First-principles data

compound; symmetry; method; remark; magnetic moment [μB/atom]
Tm2WO6; P312; PBE; 4f moments left out; 0.00
Li6BN3; P6_3/m; r2SCAN; -; 0.00